{"compound": "AlCN2", "space_group": "P63/mmc", "method": "PET-OMAD-S (machine-learned potential)", "wavenumber of the lowest-lying optical phonon at the Brillouin zone centre (negative if imaginary) [cm⁻¹]": 197.8}
{"compound": "fluorite-type CoSi2", "space_group": "Fm-3m", "system": "+1% uniaxial strain along [111], other dimensions held", "method": "GFN1-xTB (tight binding)", "wavenumber of the lowest-lying optical phonon at the Brillouin zone centre (negative if imaginary) [cm⁻¹]": 295.3}
{"compound": "Mo2SSe2Te", "space_group": "P3m1", "system": "shear strain of +6.75% between the [11-20] and [0001] directions", "method": "PBE+D3(BJ)", "wavenumber of the lowest-lying optical phonon at the Brillouin zone centre (negative if imaginary) [cm⁻¹]": 22.44}
{"compound": "SnO", "system": "2D form, strained +0.5% along both in-plane axes", "method": "PET-OMAD-S (machine-learned potential)", "remark": "doubtful: it relaxed to a cell whose proportions differ from the given one's by over 8%", "wavenumber of the lowest-lying optical phonon at the Brillouin zone centre (negative if imaginary) [cm⁻¹]": 95.05}
{"compound": "cubic Laves phase CaPd2", "system": "under 4.5 GPa", "method": "r2SCAN", "wavenumber of the lowest-lying optical phonon at the Brillouin zone centre (negative if imaginary) [cm⁻¹]": 66.01}
{"compound": "AuCu3-type LaSn3", "system": "+2.25% [001] uniaxial strain", "method": "LDA", "wavenumber of the lowest-lying optical phonon at the Brillouin zone centre (negative if imaginary) [cm⁻¹]": 44.57}
{"compound": "GaBP2", "space_group": "R3m", "system": "(0001) plane strained biaxially by -2%", "method": "PET-OMAD-S (machine-learned potential)", "wavenumber of the lowest-lying optical phonon at the Brillouin zone centre (negative if imaginary) [cm⁻¹]": 119.8}
{"compound": "SnPb2Si3Ge6", "space_group": "P31m", "method": "LDA", "wavenumber of the lowest-lying optical phonon at the Brillouin zone centre (negative if imaginary) [cm⁻¹]": 46.13}
{"compound": "Mg7ZnSe8", "space_group": "Cmmm", "method": "r2SCAN", "wavenumber of the lowest-lying optical phonon at the Brillouin zone centre (negative if imaginary) [cm⁻¹]": 62.08}
{"compound": "CsNSe", "space_group": "Amm2", "method": "PBEsol", "wavenumber of the lowest-lying optical phonon at the Brillouin zone centre (negative if imaginary) [cm⁻¹]": 62.92}
{"compound": "CdHgTe2", "space_group": "P3m1", "system": "-1% [11-20] uniaxial strain", "method": "PBEsol", "wavenumber of the lowest-lying optical phonon at the Brillouin zone centre (negative if imaginary) [cm⁻¹]": 22.57}
{"compound": "MoSeTe", "space_group": "R3m", "method": "rev-vdW-DF2", "wavenumber of the lowest-lying optical phonon at the Brillouin zone centre (negative if imaginary) [cm⁻¹]": 134.1}